With DFT-r2SCAN, we obtain for BaRu2O6 [F222, No. 22] an energy of the lowest non-altermagnetic order relative to the lowest altermagnetic order of 0.1 meV per magnetic atom, an average altermagnetic (AM) splitting of opposite-spin bands of 0.030 eV and a largest altermagnetic splitting between spin-up and spin-down bands of 0.20 eV.